A Ga atom (bonded to 4 O; 3.78 Å from the defect) at an O vacancy (charge +2; the missing O was bonded to 2 In and 1 Ga; nearest metals In at 2.3 Å, In at 2.3 Å, Ga at 2.4 Å, Zn at 2.6 Å and Zn at 3.4 Å) in amorphous In-Ga-Zn oxide (In:Ga:Zn = 4:2:3) was studied in HSE06 on r2SCAN geometries (remark: such values missed their lab check; a learned potential made the glass), where its ⁷¹Ga C_Q equals 16.3 MHz.

Within PBEsol + Boltzmann transport with a constant mean free path, BiPtTe [P213] (r2SCAN structure) (remark: the same calculation in r2SCAN missed its lab check; without dispersion, so weakly bound layers or chains may lie too far apart; the mean Hall coefficient's sign depends on the scattering that is assumed) is found to have an ordinary low-field Hall coefficient R_H at 295 K (negative for electrons) of 0.100 ×10⁻¹⁰ m³/C.

the Σ43 (335)[1-10] symmetric tilt grain boundary in rock-salt TiN was studied in r2SCAN meta-GGA (remark: not checked against measurements), where its GB energy equals 2.582 J/m^2 and its interface excess volume per area equals 0.38 Å.

Within r2SCAN meta-GGA, the H_i–B_Al center in aluminum nitride (AlN) (in the q = +1 charge state) (remark: such values missed their lab check, which had only other elements) is found to have an Al 2p binding energy shift relative to defect-free bulk in the initial-state approximation (single atom 2.9 Å from the defect centre) of 0.93 eV, a mean initial-state Al 2p binding energy shift from the pristine crystal for 3 atoms at 3.0 Å from the defect centre, 3rd highest in value of 3 inequivalent sets there of 0.35 eV, an initial-state Al 2p core-level binding energy shift relative to the pristine crystal for an atom 3.0 Å from the defect center (2nd highest value among 3 inequivalent site types at that distance) of 0.70 eV, an initial-state Al 2p core-level binding-energy shift relative to the perfect crystal (single atom 3.0 Å from the defect center, highest value among 3 inequivalent sites at that distance) of 0.80 eV, an Al 2p binding energy shift relative to defect-free bulk in the initial-state approximation (single atom 3.1 Å from the defect centre) of 0.79 eV and an Al 2p binding-energy shift from the defect-free crystal in the initial-state approximation (average of 2 atoms 3.2 Å from the defect center) of 0.58 eV.